[transition-state theory on rev-vdW-DF2//r2SCAN+rVV10] clean tungsten (110) surface, dichlorobis(cyclopentadienyl)hafnium adsorbed on a full inhibitor layer of (dimethylamino)trimethylsilane (bound by SiMe3(NMe2) → SiC5H14N* + ½ H2; 2.0 per nm²), less one molecule per cell,, simulation cell cross-section 1.48 nm² (remark: not checked against measurements; with estimated vibrations): Arrhenius activation energy E_a,des for desorption of the intact molecule, T = 250 °C = 1.63 eV, log10 of the rate constant for non-dissociative desorption in s⁻¹ at 150 °C = -0.7, log10 of the rate constant for non-dissociative desorption in s⁻¹ at 250 °C = 3.0, log10 of the rate constant for non-dissociative desorption in s⁻¹ at 350 °C = 5.5
[transition-state theory on optB88-vdW//r2SCAN+rVV10] non-crystalline SiO₂ with 4.1 surface OH groups per square nanometer, MoO2Br2 adsorbed on a full inhibitor layer of bis(dimethylamino)dimethylsilane (bound by SiMe2(NMe2)2 + H* → SiC4H12N* + C2H7N; 2.1 per nm²), simulation cell cross-section 1.45 nm² (remark: not checked against measurements; one patch of a glass that a learned potential made; the slab has a lower form; with estimated vibrations): Arrhenius activation energy E_a,des for desorption of the intact molecule, T = 400 °C = 0.82 eV, log10 of the rate constant for non-dissociative desorption in s⁻¹ at 250 °C = 10.2, log10 of the rate constant for non-dissociative desorption in s⁻¹ at 400 °C = 12.0, log10 of the rate constant for non-dissociative desorption in s⁻¹ at 550 °C = 13.1
[transition-state theory on rev-vdW-DF2//r2SCAN+rVV10] amorphous Si₃N₄ with surface densities of 4.3 NH₂ and 4.3 NH per nm², Mo(CO)6 adsorbed on a full inhibitor layer of hexafluoroacetylacetone (enol) (bound by Hhfac + NH2* → C5HO2F6* + NH3; 1.7 per nm²), less one molecule per cell,, simulation cell cross-section 1.16 nm² (remark: not checked against measurements; one patch of a glass that a learned potential made; the slab has a lower form; with estimated vibrations): Arrhenius activation energy E_a,des for desorption of the intact molecule, T = 250 °C = 0.45 eV, log10 of the rate constant for non-dissociative desorption in s⁻¹ at 150 °C = 11.1, log10 of the rate constant for non-dissociative desorption in s⁻¹ at 250 °C = 12.1, log10 of the rate constant for non-dissociative desorption in s⁻¹ at 350 °C = 12.8
[transition-state theory on optB88-vdW//r2SCAN+rVV10] clean ruthenium (0001) surface, (ethylcyclopentadienyl)(pyrrolyl)ruthenium adsorbed on a full inhibitor layer of bis(dimethylamino)dimethylsilane (bound by SiMe2(NMe2)2 → SiC6H17N2* + ½ H2; 1.9 per nm²), simulation cell cross-section 1.57 nm² (remark: not checked against measurements; it binds more strongly between the inhibitors; rates may be too high at low temperature; with estimated vibrations): Arrhenius activation energy E_a,des for desorption of the intact molecule, T = 250 °C = 0.78 eV, log10 of the rate constant for non-dissociative desorption in s⁻¹ at 150 °C = 8.6, log10 of the rate constant for non-dissociative desorption in s⁻¹ at 250 °C = 10.4, log10 of the rate constant for non-dissociative desorption in s⁻¹ at 350 °C = 11.6
[transition-state theory on optB88-vdW//r2SCAN+rVV10] non-crystalline Al₂O₃ with 7.2 surface OH groups per square nanometer, MoCl5 adsorbed on a full inhibitor layer of benzotriazole (bound by benzotriazole + OH* → C6H4N3* + H2O; 3.6 per nm²), less one molecule per cell,, simulation cell cross-section 1.11 nm² (remark: not checked against measurements; one patch of a glass that a learned potential made; the slab has a lower form; with estimated vibrations): Arrhenius activation energy E_a,des for desorption of the intact molecule, T = 400 °C = 1.58 eV, log10 of the rate constant for non-dissociative desorption in s⁻¹ at 250 °C = 3.6, log10 of the rate constant for non-dissociative desorption in s⁻¹ at 400 °C = 7.0, log10 of the rate constant for non-dissociative desorption in s⁻¹ at 550 °C = 9.1
[transition-state theory on r2SCAN+rVV10] clean TiN(100), MoCl5 adsorbed on a full inhibitor layer of trimethoxy(phenyl)silane (bound by SiPh(OMe)3 → SiC8H11O2* + CH3O*; 1.1 per nm²), less one molecule per cell,, simulation cell cross-section 1.78 nm² (remark: not checked against measurements; with estimated vibrations): Arrhenius activation energy E_a,des for desorption of the intact molecule, T = 400 °C = 7.05 eV, log10 of the desorption prefactor of the molecularly adsorbed species in s⁻¹ at 400 °C = 19.3, log10 of the rate constant for non-dissociative desorption in s⁻¹ at 250 °C = -48.7, log10 of the rate constant for non-dissociative desorption in s⁻¹ at 400 °C = -33.5, log10 of the rate constant for non-dissociative desorption in s⁻¹ at 550 °C = -23.9
[transition-state theory on r2SCAN+rVV10] clean copper (111) surface, RuO4 adsorbed on a full inhibitor layer of butanoic acid (bound by nPrCOOH → C4H7O2* + ½ H2; 6.1 per nm²), simulation cell cross-section 1.48 nm² (remark: not checked against measurements; it binds more strongly between the inhibitors; the adsorbed precursor is ionized, so this holds only at about one per cell; with estimated vibrations): Arrhenius activation energy E_a,des for desorption of the intact molecule, T = 250 °C = 0.66 eV, log10 of the desorption prefactor of the molecularly adsorbed species in s⁻¹ at 250 °C = 15.4, log10 of the rate constant for non-dissociative desorption in s⁻¹ at 150 °C = 7.5, log10 of the rate constant for non-dissociative desorption in s⁻¹ at 250 °C = 9.0, log10 of the rate constant for non-dissociative desorption in s⁻¹ at 350 °C = 10.1
[transition-state theory on optB88-vdW//r2SCAN+rVV10] non-crystalline HfO₂ with 6.7 surface OH groups per square nanometer, 1,3-dimethylimidazol-2-ylidene adsorbed, simulation cell cross-section 1.19 nm² (remark: not checked against measurements; one patch of a glass that a learned potential made): Arrhenius activation energy E_a,des for desorption of the intact molecule, T = 250 °C = 1.60 eV, log10 of the rate constant for non-dissociative desorption in s⁻¹ at 150 °C = -1.3, log10 of the rate constant for non-dissociative desorption in s⁻¹ at 250 °C = 2.4, log10 of the rate constant for non-dissociative desorption in s⁻¹ at 350 °C = 4.8, log10 of the rate constant for non-dissociative desorption in s⁻¹ at 450 °C = 6.6
[transition-state theory on optB88-vdW//r2SCAN+rVV10] clean molybdenum (110) surface, (diisopropylamino)silane adsorbed on a full inhibitor layer of aniline (bound by aniline → C6H6N* + ½ H2; 2.6 per nm²), simulation cell cross-section 1.54 nm² (remark: not checked against measurements; with estimated vibrations): Arrhenius activation energy E_a,des for desorption of the intact molecule, T = 250 °C = 0.61 eV, log10 of the rate constant for non-dissociative desorption in s⁻¹ at 150 °C = 10.3, log10 of the rate constant for non-dissociative desorption in s⁻¹ at 250 °C = 11.8, log10 of the rate constant for non-dissociative desorption in s⁻¹ at 350 °C = 12.7